Computed values

- Si on Ru's site in a stack of amorphous Al2O3 between Ru(0001) electrodes, in the electrode's outer plane at interface 1, at a site bonded to 1 O + 9 Ru, 10.5×10¹³ per cm²: r²SCAN (remark: one site in one model; not checked against measurements) formation energy with electrons exchanged at the electrode Fermi level and atoms exchanged with silicon and hcp ruthenium -1.68 eV